With r²SCAN+SOC, we obtain for holes in Ni3Ti-type HfPd3 (remark: The undoped crystal's own electrons and holes change the coefficient by 10 μV/K or more up to 10²¹ per cm³ at 300 K, up to 10²¹ at 600 K and up to 10²¹ at 900 K, and the second set's often at heavier doping and lower temperature too. Those values hang on the overlap, and on giving electrons and holes the same relaxation time. HSE06 gives these bands no gap) an absolute Seebeck coefficient S(T = 300 K) at doping level N = 1e+18 cm⁻³ of 2 μV K⁻¹, an absolute Seebeck coefficient S(T = 300 K) at doping level N = 1e+19 cm⁻³ of 2 μV K⁻¹, an absolute Seebeck coefficient S(T = 300 K) at doping level N = 1e+20 cm⁻³ of 2 μV K⁻¹ and an absolute Seebeck coefficient S(T = 300 K) at doping level N = 1e+21 cm⁻³ of 2 μV K⁻¹.
With HSE06+SOC, we obtain for conduction electrons in yttrium niobium oxide (Y3NbO7) [P-1, triclinic] an absolute Seebeck coefficient S(T = 300 K) at doping level N = 1e+18 cm⁻³ of -636 μV K⁻¹, an absolute Seebeck coefficient S(T = 300 K) at doping level N = 1e+19 cm⁻³ of -438 μV K⁻¹, an absolute Seebeck coefficient S(T = 300 K) at doping level N = 1e+20 cm⁻³ of -242 μV K⁻¹ and an absolute Seebeck coefficient S(T = 300 K) at doping level N = 1e+21 cm⁻³ of -70 μV K⁻¹.
With r²SCAN+SOC, we obtain for conduction electrons in osmium ditelluride [Pnnm, orthorhombic] (remark: The undoped crystal's own electrons and holes change the coefficient by 10 μV/K or more up to 10¹⁹ per cm³ at 900 K, and the second set's often at heavier doping and lower temperature too. Those values hang on the gap, and on giving electrons and holes the same relaxation time. r2SCAN usually makes a gap too narrow. HSE06 gives these bands a gap of 1.07 eV) an absolute Seebeck coefficient S(T = 300 K) at doping level N = 1e+18 cm⁻³ of -447 μV K⁻¹, an absolute Seebeck coefficient S(T = 300 K) at doping level N = 1e+19 cm⁻³ of -254 μV K⁻¹, an absolute Seebeck coefficient S(T = 300 K) at doping level N = 1e+20 cm⁻³ of -97 μV K⁻¹ and an absolute Seebeck coefficient S(T = 300 K) at doping level N = 1e+21 cm⁻³ of -58 μV K⁻¹.
Calculations on holes in PtSiS [Pca2_1, orthorhombic] with r²SCAN+SOC yield an absolute Seebeck coefficient S(T = 300 K) at doping level N = 1e+18 cm⁻³ of 550 μV K⁻¹, an absolute Seebeck coefficient S(T = 300 K) at doping level N = 1e+19 cm⁻³ of 357 μV K⁻¹, an absolute Seebeck coefficient S(T = 300 K) at doping level N = 1e+20 cm⁻³ of 192 μV K⁻¹ and an absolute Seebeck coefficient S(T = 300 K) at doping level N = 1e+21 cm⁻³ of 68 μV K⁻¹.
Calculations on electrons in LaInO3 [P63/mmc] with HSE06+SOC yield an absolute Seebeck coefficient S(T = 300 K) at doping level N = 1e+18 cm⁻³ of -373 μV K⁻¹, an absolute Seebeck coefficient S(T = 300 K) at doping level N = 1e+19 cm⁻³ of -185 μV K⁻¹ and an absolute Seebeck coefficient S(T = 300 K) at doping level N = 1e+20 cm⁻³ of -59 μV K⁻¹.
With HSE06+SOC, we obtain for conduction electrons in Zr3SiO8 [I-42m, tetragonal] an absolute Seebeck coefficient S(T = 300 K) at doping level N = 1e+18 cm⁻³ of -634 μV K⁻¹, an absolute Seebeck coefficient S(T = 300 K) at doping level N = 1e+19 cm⁻³ of -436 μV K⁻¹, an absolute Seebeck coefficient S(T = 300 K) at doping level N = 1e+20 cm⁻³ of -247 μV K⁻¹ and an absolute Seebeck coefficient S(T = 300 K) at doping level N = 1e+21 cm⁻³ of -112 μV K⁻¹.
With HSE06+SOC, we obtain for holes in zinc nitride fluoride [Pna2_1, orthorhombic] an absolute Seebeck coefficient S(T = 300 K) at doping level N = 1e+18 cm⁻³ of 722 μV K⁻¹, an absolute Seebeck coefficient S(T = 300 K) at doping level N = 1e+19 cm⁻³ of 523 μV K⁻¹, an absolute Seebeck coefficient S(T = 300 K) at doping level N = 1e+20 cm⁻³ of 325 μV K⁻¹ and an absolute Seebeck coefficient S(T = 300 K) at doping level N = 1e+21 cm⁻³ of 134 μV K⁻¹.
Calculations on holes in barium hexatitanate [P-1, triclinic] with HSE06+SOC yield an absolute Seebeck coefficient S(T = 300 K) at doping level N = 1e+18 cm⁻³ of 635 μV K⁻¹, an absolute Seebeck coefficient S(T = 300 K) at doping level N = 1e+19 cm⁻³ of 438 μV K⁻¹, an absolute Seebeck coefficient S(T = 300 K) at doping level N = 1e+20 cm⁻³ of 246 μV K⁻¹ and an absolute Seebeck coefficient S(T = 300 K) at doping level N = 1e+21 cm⁻³ of 95 μV K⁻¹.
With HSE06+SOC, we obtain for conduction electrons in antimony(III) selenide [P2_1/m, monoclinic] an absolute Seebeck coefficient S(T = 300 K) at doping level N = 1e+18 cm⁻³ of -288 μV K⁻¹, an absolute Seebeck coefficient S(T = 300 K) at doping level N = 1e+19 cm⁻³ of -119 μV K⁻¹, an absolute Seebeck coefficient S(T = 300 K) at doping level N = 1e+20 cm⁻³ of -61 μV K⁻¹ and an absolute Seebeck coefficient S(T = 300 K) at doping level N = 1e+21 cm⁻³ of -32 μV K⁻¹.
Calculations on electrons in Rb3TiF7 [P4/mbm] with r²SCAN+SOC (remark: The electrons are so heavy that they may hop rather than move in bands, which the calculation assumes) yield an absolute Seebeck coefficient S(T = 300 K) at doping level N = 1e+18 cm⁻³ of -856 μV K⁻¹, an absolute Seebeck coefficient S(T = 300 K) at doping level N = 1e+19 cm⁻³ of -658 μV K⁻¹, an absolute Seebeck coefficient S(T = 300 K) at doping level N = 1e+20 cm⁻³ of -459 μV K⁻¹ and an absolute Seebeck coefficient S(T = 300 K) at doping level N = 1e+21 cm⁻³ of -260 μV K⁻¹.
With HSE06+SOC, we obtain for holes in In2SnO5 [Cmcm] an absolute Seebeck coefficient S(T = 300 K) at doping level N = 1e+18 cm⁻³ of 685 μV K⁻¹, an absolute Seebeck coefficient S(T = 300 K) at doping level N = 1e+19 cm⁻³ of 487 μV K⁻¹, an absolute Seebeck coefficient S(T = 300 K) at doping level N = 1e+20 cm⁻³ of 291 μV K⁻¹ and an absolute Seebeck coefficient S(T = 300 K) at doping level N = 1e+21 cm⁻³ of 112 μV K⁻¹.
Calculations on holes in strontium nitride hydride [R-3m, rhombohedral] with HSE06+SOC (remark: The holes are so heavy that they may hop rather than move in bands, which the calculation assumes) yield an absolute Seebeck coefficient S(T = 300 K) at doping level N = 1e+18 cm⁻³ of 885 μV K⁻¹, an absolute Seebeck coefficient S(T = 300 K) at doping level N = 1e+19 cm⁻³ of 687 μV K⁻¹, an absolute Seebeck coefficient S(T = 300 K) at doping level N = 1e+20 cm⁻³ of 489 μV K⁻¹ and an absolute Seebeck coefficient S(T = 300 K) at doping level N = 1e+21 cm⁻³ of 291 μV K⁻¹.